We ran HSE06 on InF (indium monofluoride) (P4/nmm) and found that its computed electronic band gap is 0.00 eV.

When SrNdAgS3 (C2/m) is calculated with HSE06 (remark: 4f levels left out), the computed electronic band gap is 1.72 eV.

When UNpZr2N4 (P2/m) is calculated with r²SCAN, the computed electronic band gap is 0.00 eV.

We ran HSE06 on MnAl2Te4 (P-42m) and found that its computed electronic band gap is 1.87 eV.